Computed values

With HISS, we obtain for RbAu3Si (space group R3m) (+0.5% biaxial strain in the (11-20) plane) a calculated E_g of 0.25 eV. With rSCAN, we obtain for LuSeCl (space group F-43m) an atomic volume of 24.4 A^3/atom.